DFT results

Sr2Si2Se5 in P21/c, #14, Sr monovacancy, Wyckoff position 4e at (0.02, 0.16, 0.47) / r2SCAN+rVV10 with HSE06 band edges (remark: further charges may be stable) / transition level ε(+/2+) measured from the VBM 0.45 eV / transition level ε(+/2+) measured down from the CBM 2.40 eV / transition level ε(0/+) measured from the VBM 0.61 eV / donor ionization energy (0/+) 2.23 eV / transition level ε(2-/0) measured from the VBM 0.70 eV / transition level ε(2-/0) measured down from the CBM 2.15 eV
KNb3O8 in Cmcm, #63, (100)-oriented surface, top layer KNb3O8, then KNb3O8, from the bulk band edges / DFT-HSE06 / VBM depth below vacuum 7.58 eV
wurtzite AlN in P63mc, #186, Hf-for-Al substitution paired with an Al monovacancy / DFT-HSE06 / transition level ε(2-/-) measured from the VBM 2.43 eV / transition level ε(2-/-) measured down from the CBM 3.17 eV
SrLaCrO4 in I4mm, #107, (110)-oriented surface, top layer half a layer of O, then SrLaCrO2 / r2SCAN+U / shift of the outer O atoms toward the vacuum, relative to the slab midplane -0.28 Å